Simulation summary

IrScY (P31m), La_Y defect, 1 in 9
functional: r2SCAN+SOC
electronic density of states near the Fermi level (within about 0.4 eV): 0.892 states/eV per atom

CaPt₈Y₃ (P3m1), V_Y[0] defect (next to 12 Pt and 4 Y), 36-atom cell
functional: r2SCAN
electronic density of states near the Fermi level (within about 0.4 eV): 0.579 states/eV per atom

Fe₅Mn₂Ni₇ (P4/mmm)
functional: PBEsol
electronic density of states near the Fermi level (within about 0.4 eV): 1.034 states/eV per atom
spin polarization near EF: 5.18 %
max. atomic spin moment ms: 2.554 Bohr magnetons

Fe7InCN (F-43m)
functional: r2SCAN
electronic density of states near the Fermi level (within about 0.4 eV): 0.636 states/eV per atom
spin polarization near EF: -67.94 %
isotropic shear modulus μ (Hill approximation): 76.23 GPa
Young's modulus E in the Hill approximation: 200.8 GPa
max. atomic spin moment ms: 3.197 Bohr magnetons
mixing energy relative to Fe₇InN₂ and Fe₇InC₂ in the Fm3̄m structure: -8.392 meV/atom

Si₁₀TaW₄ (I4/mmm), Re_W defect (site 1 of 2), 25% Re
functional: optB88-vdW
electronic density of states near the Fermi level (within about 0.4 eV): 0.233 states/eV per atom

beta-quicksilver (I4/mmm), Hᵢ[0] defect, 32-atom cell
functional: PBEsol
remark: doubtful
electronic density of states near the Fermi level (within about 0.4 eV): 0.209 states/eV per atom

A15 Mo₃Sn
functional: LDA
electronic density of states near the Fermi level (within about 0.4 eV): 0.592 states/eV per atom

BaCuMg (P4/nmm)
functional: PBEsol
electronic density of states near the Fermi level (within about 0.4 eV): 0.724 states/eV per atom

As₂CuPtSr (P4/nmm)
functional: r2SCAN
electronic density of states near the Fermi level (within about 0.4 eV): 0.268 states/eV per atom

ZrTa2MoGe2 (Fmm2)
functional: r2SCAN
electronic density of states near the Fermi level (within about 0.4 eV): 0.656 states/eV per atom

CdCu₂Pt₄Sc₈Zn (P2/m)
functional: optPBE-vdW
electronic density of states near the Fermi level (within about 0.4 eV): 0.683 states/eV per atom

GeHfY (P4/nmm), Zr_Hf defect, 1 in 8
functional: r2SCAN+SOC
electronic density of states near the Fermi level (within about 0.4 eV): 0.691 states/eV per atom

CoFeGaTi (F4̄3m)
functional: LDA
electronic density of states near the Fermi level (within about 0.4 eV): 0.416 states/eV per atom

Al₆Pd₅ (C2/m), Zn_Al defect (12-fold site), 1 in 30
functional: LDA
electronic density of states near the Fermi level (within about 0.4 eV): 0.325 states/eV per atom

Ni₄Pt₃ (R3m)
functional: r2SCAN
electronic density of states near the Fermi level (within about 0.4 eV): 0.824 states/eV per atom
spin polarization near EF: -56.58 %
max. atomic spin moment ms: 1.081 Bohr magnetons

W2RuAl5 (P4/mmm), Zn substituting for Al (next to 8 Al and 4 W), 1 in 20
functional: PBEsol
electronic density of states near the Fermi level (within about 0.4 eV): 0.586 states/eV per atom

Ni₇P₄Sc₃ (C2/m), Cu_Ni defect (site 2 of 4), 1 in 14
functional: HSE06
electronic density of states near the Fermi level (within about 0.4 eV): 0.364 states/eV per atom

AgCu₄Gd (F4̄3m), Mn_Cu defect, 1 in 16
functional: optB88-vdW+U
electronic density of states near the Fermi level (within about 0.4 eV): 0.472 states/eV per atom
spin polarization near EF: -8.22 %
net spin magnetisation per cell: 32.38 Bohr magnetons
max. atomic spin moment ms: 6.916 Bohr magnetons

Co₄PdPt₃ (P4/mmm), Ga_Co defect (next to 4 Co, 4 Pd and 4 Pt), 6.25% Ga
functional: v2-sregTM
electronic density of states near the Fermi level (within about 0.4 eV): 0.906 states/eV per atom
spin polarization near EF: -58.05 %
net spin magnetisation per cell: 33.72 Bohr magnetons
max. atomic spin moment ms: 2.030 Bohr magnetons

BCaRu (P4/nmm)
functional: rSCAN
electronic density of states near the Fermi level (within about 0.4 eV): 0.553 states/eV per atom

C₃Hf₂OZr₂ (R3̄m)
functional: HSEsol
electronic density of states near the Fermi level (within about 0.4 eV): 0.247 states/eV per atom

NbO₈Ti₂W (Cmm2), Nb_Ti[0] defect (site 2 of 2), 24-atom cell
functional: HSE06
electronic density of states near the Fermi level (within about 0.4 eV): 0.241 states/eV per atom

CrMoFe (Cmmm)
functional: r2SCAN
remark: doubtful
electronic density of states near the Fermi level (within about 0.4 eV): 0.639 states/eV per atom
spin polarization near EF: 13.10 %
max. atomic spin moment ms: 2.877 Bohr magnetons

RuPd7 (Fm-3m), neutral Ru vacancy, 32-atom cell
functional: HLE17
electronic density of states near the Fermi level (within about 0.4 eV): 1.657 states/eV per atom